Simulation summary

1. Cr2NiB2 (Immm), (010) surface, 10.8 Å film: r²SCAN surface energy σ 3.50 J m-2
2. TiTa$_2$Mo$_3$ (P4/mmm), (110) slab, 6.7-Å-thick slab: r²SCAN surface energy σ 2.67 J m-2
3. Ni$_4$Al (Imma), (001) slab, 11.9-Å-thick slab: EAM (force field) surface energy σ 1.86 J m-2
4. Cd3Zn2Se2Te3 (Imm2), (100) surface, 6.5 Å film: r²SCAN surface energy σ 0.31 J m-2
5. HfCo4As2 (P42/mnm), (100) surface, 7.0 Å film: HISS (remark: doubtful: it includes the strain energy of another functional's geometry) surface energy σ 1.29 J m-2
6. MgZn$_2$N$_2$ (P$\bar{3}$m1), (11$\bar{2}$0) slab, 9.9-Å-thick slab: PBEsol surface energy σ 1.65 J m-2
7. Mg$_2$Rh$_6$C (Fm$\bar{3}$m), (111) slab, 9.0-Å-thick slab: vdW-DF2 (remark: doubtful: it includes the strain energy of another functional's geometry) surface energy σ 1.39 J m-2
8. AuAg$_4$ (I4/m), (110) slab, 4.5-Å-thick slab: PBEsol surface energy σ 1.20 J m-2
9. SrWO$_4$ (Cmc2$_1$), (010) slab, 14.5-Å-thick slab: mBEEF (remark: doubtful: it includes the strain energy of another functional's geometry) surface energy σ 0.37 J m-2
10. Cr$_2$AgS$_4$ (C2/m), (001) slab, 10.5-Å-thick slab: r²SCAN (remark: doubtful: it includes the strain energy of another functional's geometry) surface energy σ 1.38 J m-2
11. Ti$_2$Nb$_3$Ru$_5$ (C2/m), (100) slab, 19.4-Å-thick slab: PBEsol surface energy σ 2.65 J m-2
12. B19 VPt (Pmma), (001) surface, 9.5 Å film: PBEsol surface energy σ 2.35 J m-2